{"compound": "amorphous In-Ga-O with In:Ga = 1:5", "system": "Ga atom (bonded to 6 O; 3.74 Å from the defect) at interstitial H (charge -1; as H on metal; nearest metals Ga at 1.7 Å, In at 1.8 Å, Ga at 2.3 Å, In at 2.8 Å and Ga at 3.6 Å)", "method": "DFT-r2SCAN", "remark": "not checked against measurements; a learned potential made the glass; usually not the lowest form at this charge; without the cell's charged background, about 0.2 eV higher per unit of positive charge; with the core hole its sign may differ", "initial-state Ga 1s binding-energy shift (relative to its element's mean in the defect-free film) [eV]": -0.64, "initial-state Ga 1s binding-energy shift (relative to the same atom without the defect) [eV]": 0.03}